DFT results

1. Bi2 Mg1 O6 in #136, [001] axis strained uniaxially by +3%: r²SCAN (remark: without LO-TO splitting) highest zone-center phonon frequency 661 cm⁻¹
2. As1 Ge1 Te2 Ti2 in #115: rVV10 density of states within about 0.4 eV of the Fermi level 0.464 states/eV per atom
3. S2 Se4 Zr3 in #164, at the lattice parameters of Pt3S2Se4: HSE06+D3(BJ) (remark: doubtful: it relaxed to a cell whose proportions differ from the given one's by over 8%; without LO-TO splitting) highest zone-center phonon frequency 383 cm⁻¹
4. HfMoSi2C4 in P3m1: r²SCAN lattice constant a 3.224 Å, lattice constant c 10.96 Å, density 6.371 g/cm³, mean distance to the nearest neighbour 1.942 Å, shortest distance from Si to its first shell of neighbours 1.843 Å, longest distance from Si to its first shell of neighbours 1.958 Å